Computed values

compound	symmetry	system	theory	remark	result
zircon-type ZrSiO4	-	vanadium replacing silicon	DFT-HSE06	this method missed its lab check on levels	photoluminescence linewidth at 300 K for recombination of a conduction-band electron with the defect in charge state +1 0.79 eV
triclinic ordered GeSe0.75S0.25	P-1	point defect N_{Se}, ordered alloy, Wyckoff position 2i, coordinated by 3 Ge at an average distance of 2.56 Å	DD-RSH-CAM	may be too deep; a lower state may be missing; this method missed its lab check on levels	photoluminescence linewidth at 300 K for recombination of a conduction-band electron with the defect in charge state 0 0.29 eV
tetragonal BaTiO3	P4mm	Er on Ba's site	DD-RSH-CAM	the perfect host is probably unstable at 0 K; this method missed its lab check on levels	emission FWHM at 300 K for hole capture in charge state 0 0.74 eV
cubic ordered Ga0.75Al0.25P	P-43m	point defect Ta_{i}, ordered phase of the alloy	DFT-HSE06	a lower state may be missing; this method missed its lab check on levels	photoluminescence linewidth at 300 K for recombination of a conduction-band electron with the defect in charge state +2 0.22 eV
HfSiO4	I41/amd	Mn on Si's site	DD-RSH-CAM	this method missed its lab check on levels	emission FWHM at 300 K for hole capture in charge state -2 0.89 eV
rutile GeO2	P42/mnm	vanadium (V, which isn't a vacancy) on Ge's site	DFT-HSE06	this method missed its lab check on levels	emission FWHM at 300 K for hole capture in charge state -1 0.68 eV
rhombohedral yttrium oxyfluoride	R-3m	point defect As_{O}	DD-RSH-CAM	a charge may not be stable; this method missed its lab check on levels	emission FWHM at 300 K for hole capture in charge state -1 0.61 eV
tetragonal ordered AlSb0.5As0.5	P-4m2	point defect P_{Al}, ordered phase of the alloy	DFT-HSE06	-	emission FWHM at 300 K for hole capture in charge state 0 0.24 eV